* ordered Cd0.25Zn0.75Te (space group Pmm2): r2SCAN meta-GGA E_form -0.6 eV per atom
* Na2BiSbSe4 (space group P2/m): MACE-MPA-0 (machine-learned potential) E_form -0.7 eV per atom
* ZrNaS2 (space group R-3m): r²SCAN+SOC E_form -1.8 eV per atom
* RbKNa4H6 (space group C2/m): MACE-MPA-0 (machine-learned potential) E_form -0.2 eV per atom